r2SCAN ΔSCF on r2SCAN+rVV10 geometries run on clean α-Al2O3(0001) surface, surface Al atom (bonded to 3 O, and to O of the adsorbate; 0.5 Å above the adsorbate-free surface's top heavy atom) beside intact adsorbed CO2, θ = 0.73 nm⁻² (remark: its calibration, in a metal, may not carry over) finished: Al 2p3/2 core-level binding energy (CLBE, from the surface's pre-adsorption vacuum level, aligned to one measured peak) = 79.65 eV
PBEsol ΔSCF on r2SCAN+rVV10 geometries run on pristine RuAl (110) facet, surface Al atom (bonded to 6 Ru and 3 Al, and to F of the adsorbate; level with the adsorbate-free surface's top heavy atom) beside reacted ClF3 (split into Cl (on Al and Ru), F (on Al and Ru) and 2 × F (on Al)), θ = 1.00 nm⁻² (remark: its lab check passed, but had no case like this; its calibration, in a metal, may not carry over; other products may be lower) finished: E_B(Al 2p3/2) (E_F = 0, calibrated to one experimental line) = 72.31 eV
RPBE ΔSCF on r2SCAN+rVV10 geometries run on pristine NiAl (110) facet, surface Al atom (bonded to 6 Ni and 3 Al, and to Cl of the adsorbate; 0.2 Å above the adsorbate-free surface's top heavy atom) beside reacted GaCl3 (split into Cl2Ga (on Al and Ni) and Cl (on Al and Ni)), θ = 1.08 nm⁻² (remark: its lab check passed, but had no case like this; its calibration, in a metal, may not carry over; other products may be lower) finished: E_B(Al 2p3/2) (E_F = 0, calibrated to one experimental line) = 72.97 eV
HSE06 ΔSCF on r2SCAN+rVV10 geometries run on α-cristobalite SiO2(101) with 4.9 single silanols per nm², Al atom (bonded to F and 2 C, and to O of the surface) of intact adsorbed AlMe2F, coverage 0.61 per nm² (remark: its lab check passed, but had no case like this; its calibration, in a metal, may not carry over) finished: Al 2p3/2 core-level binding energy (CLBE, from the surface's pre-adsorption vacuum level, aligned to one measured peak) = 79.28 eV
RPBE ΔSCF on r2SCAN+rVV10 geometries run on clean Al(111), surface Al atom (bonded to 6 Al, and to Mo of the adsorbate; 0.4 Å above the adsorbate-free surface's top heavy atom) beside reacted MoO2Cl2 (split into ClMo (on Al), 2 × O (on Al) and Cl (on Al)), θ = 0.91 nm⁻² (remark: its lab check passed, but had no case like this; other products may be lower) finished: E_B(Al 2p3/2) (E_F = 0, calibrated to one experimental line) = 72.73 eV, XPS chemical shift of Al 2p3/2 from the substrate component = 0.09 eV
r2SCAN ΔSCF on r2SCAN+rVV10 geometries run on bare AlN(10-10), surface Al atom (bonded to 3 N, and to O of the adsorbate; 0.1 Å above the adsorbate-free surface's top heavy atom; one of 2 alike) beside reacted H2O2 (split into O2 (on Al) and 2 × H (on N)), coverage 1.08 per nm² (remark: its lab check passed, but had no case like this; its calibration, in a metal, may not carry over; other products may be lower) finished: Al 2p3/2 core-level binding energy (CLBE, from the surface's pre-adsorption vacuum level, aligned to one measured peak) = 77.79 eV
r2SCAN ΔSCF on r2SCAN+rVV10 geometries run on pristine TiN (100) facet, Al atom (bonded to 3 Cl, and to N of the surface) of intact adsorbed AlCl3, θ = 0.86 nm⁻² (remark: its lab check passed, but had no case like this; its calibration, in a metal, may not carry over) finished: E_B(Al 2p3/2) (E_F = 0, calibrated to one experimental line) = 75.47 eV